Simulation summary

DFT-r2SCAN run on ZrFe6P4 in P-6m2, No. 187, neutral Fe-on-P antisite (Fe(P)) (9-fold site), 33-atom supercell, referenced to the pure elements finished: energy of formation = 4.4 eV
PET-OMat-S (machine-learned potential) run on La6YSe8 in I4/mmm, No. 139, neutral Y-on-La antisite (Y(La)), 30-atom supercell, referenced to the pure elements finished: energy of formation = 0.5 eV
SevenNet-0 (machine-learned potential) run on Sc4InN5 in R-3m, neutral Sc vacancy (site 1 of 2), 30-atom cell, from the pure elements finished: energy of formation = 7.2 eV
DFT-PBEsol run on Mg5Au6Ga in C2/m, neutral Au vacancy (next to 6 Au, 2 Ga and 6 Mg), 24-atom cell, from the pure elements (remark: doubtful) finished: energy of formation = 0.9 eV
BEEF-vdW run on ordered W0.75Mo0.25Ru3 in Pmm2, No. 25, neutral W vacancy defect (v(W)) (site 3 of 3), 32-atom supercell, referenced to the pure elements (remark: doubtful: it includes the strain energy of another functional's geometry) finished: energy of formation = 2.9 eV
OFR2 run on YSc2Zn in P4/mmm, neutral B interstitial, 32-atom cell, from the pure elements (remark: doubtful: it includes the strain energy of another functional's geometry) finished: energy of formation = -0.2 eV
r2SCAN+SOC run on RhPt2Bi4 in C2/m, No. 12, neutral Bi vacancy defect (v(Bi)) (5-fold site), 28-atom supercell, referenced to the pure elements (remark: doubtful: it includes the strain energy of another functional's geometry) finished: energy of formation = 2.1 eV
DFT-PBEsol run on La2Ir3CoSi4 in P-4m2, neutral Si vacancy (next to 2 Co, 2 Ir and 1 Si), 30-atom cell, from the pure elements finished: energy of formation = 3.5 eV
AM05 run on ordered Ta0.875Nb0.125C in P2/m, No. 10, neutral Ta vacancy defect (v(Ta)) (site 3 of 5), 32-atom supercell, referenced to the pure elements (remark: doubtful: it includes the strain energy of another functional's geometry) finished: energy of formation = 5.0 eV
BEEF-vdW run on Pd6NiCu in C2/m, No. 12, neutral Pd-on-Cu antisite (Pd(Cu)), 32-atom supercell, referenced to the pure elements (remark: doubtful: it includes the strain energy of another functional's geometry) finished: energy of formation = 0.4 eV
DFT-PBEsol run on Fe2PtAl3 in P4/mmm, No. 123, neutral Al vacancy defect (v(Al)) (14-fold site), 24-atom supercell, referenced to the pure elements finished: energy of formation = 4.0 eV
DFT (LDA) run on rubidium silanide in P21/m, No. 11, neutral interstitial Rb (Rb(i)), 30-atom supercell, referenced to the pure elements (remark: doubtful: it includes the strain energy of another functional's geometry) finished: energy of formation = 1.1 eV
DFT-PBEsol run on Sc8SiAs3Te4 in R-3m, No. 166, neutral As-on-Sc antisite (As(Sc)) (next to 3 As and 3 Te), 32-atom supercell, referenced to the pure elements finished: energy of formation = 3.4 eV
r2SCAN+rVV10 run on Pb2Bi2S3Po2 in P-3m1, No. 164, neutral interstitial Po (Po(i)), 36-atom supercell, referenced to the pure elements finished: energy of formation = 2.2 eV
DFT-r2SCAN run on MnFe5Pd3Ni3 in Cm, neutral Ni vacancy (site 3 of 3), 36-atom cell, from the pure elements finished: energy of formation = 1.9 eV
optB88-vdW run on Hf2Ta2S5Se3 in P3m1, No. 156, neutral Se vacancy defect (v(Se)) (site 1 of 3), 36-atom supercell, referenced to the pure elements (remark: doubtful: it includes the strain energy of another functional's geometry) finished: energy of formation = 3.4 eV